At the HSE06 level, MgAg2Zn in P4/mmm shows a computed energy gap of 0.0 eV.

At the HSE06 level, AgAlMo3Nb3 in R3, rhombohedral shows a density of states within about 0.4 eV of the Fermi energy of 0.809 states/eV per atom.

According to HSE06+D3, a 2D slab of Hf3S2Se6Ti in C2/m, monoclinic (layer number N = 1) has a mean nearest-neighbour distance of 2.568 Å, a thickness between the outermost atoms of 3.265 Å, an a-axis length of 3.668 Å and a unit cell dimension b of 12.67 Å.

According to r2SCAN+D3(BJ)-ATM, a 2D slab of Mo3Se4Te4W in Cm, monoclinic (2L) (remark: doubtful) has an ionization energy of 5.7 eV.

At the HISS level, Cu2PSe4 in I-42m shows a density of states within about 0.2 eV of the Fermi energy of 0.684 states/eV per atom.

At the r²SCAN level, the (111) surface plane of Co8N in Fm-3m, cubic (8.2 Å slab) shows a WF of 5.2 eV.

According to r²SCAN, Fe6GeGa in P-6m2 has a density of states within about 0.4 eV of the Fermi energy of 0.546 states/eV per atom, a spin polarisation near the Fermi level of -29.11 % and a maximum spin magnetic moment on a single atom of 2.487 μB.

When bulk Cl2Pb (orthorhombic, Pnma) is measured, the band gap is 4.86 eV (5 K, from n=1 and n=2 excitons, assumed hydrogenic, exciton series). At the LDA level, the (001) surface plane of orthorhombic Cl2Pb (14.9 Å slab) shows a computed direct band gap of 2.724 eV.

According to r²SCAN, a sodium atom occupying a lithium lattice site in CsHgLiTe2 in I-4m2, tetragonal (site fraction 1/5) has a substitution energy E_sub of 0.2 eV.

At the OFR2 level, a neutral arsenic-on-palladium antisite (site 1 of 3) in As3Ba2Pd4Zn in P-4m2, tetragonal (30-atom supercell) shows a density of states within about 0.4 eV of the Fermi energy of 0.461 states/eV per atom.

At the OFR2 level, a neutral niobium-on-tungsten antisite in Mo6NbW in P4/mmm, tetragonal (relative to the pure elements, supercell of 32 atoms) (remark: doubtful: it includes the strain energy of another functional's geometry) shows an energy of formation of -0.4 eV.

At the HSE06 level, an indium atom occupying a rhodium lattice site in Rh3W in P6_3/mmc, hexagonal (site fraction 1/18) (remark: doubtful: the average over energy may be far from the value at the Fermi level itself, and can even change the other way) shows a density of states within about 0.4 eV of the Fermi energy of 0.471 states/eV per atom.